Calculated properties

a-InGaZnO4 at a low density of 4.75 g/cm³, Zn atom (bonded to 4 O at 1.91 to 2.00 Å), quenched sample no. 1, free of defects by DFT (r2SCAN) (remark: such values missed their lab check; a learned potential made the glass) -> quadrupole coupling C_Q of ⁶⁷Zn -13.5 MHz, field-gradient asymmetry η 0.80